Simulation summary

Within PBEsol on HSE06 geometries, a Ni substitutional on Si in 4H-SiC (polytype: 4H, defect charge: +1, total spin: 1/2, Si site: hexagonal, approx. defect point group: Cs) is found to have a net spin on all the C atoms of 0.47 electrons, a net spin on all the Ni atoms of 0.42 electrons and a net spin on all the Si atoms of 0.11 electrons.